Calculated properties

According to DFT (r2SCAN), HfSn3O8 (Pmmm) has an elastic Debye temperature θD of 530.8 K.